{"formula": "Ga0.25In0.75As/In0.5Ga0.5As0.8125P0.1875 heterostructure (substrate: InP(001))", "xc": "HSE06 with spin–orbit coupling", "CBO (In0.5Ga0.5As0.8125P0.1875 relative to Ga0.25In0.75As) [eV]": 0.236, "VBO (Ga0.25In0.75As relative to In0.5Ga0.5As0.8125P0.1875) [eV]": 0.104, "calculated band gap Eg of Ga0.25In0.75As [eV]": 0.448, "calculated band gap Eg of In0.5Ga0.5As0.8125P0.1875 [eV]": 0.789}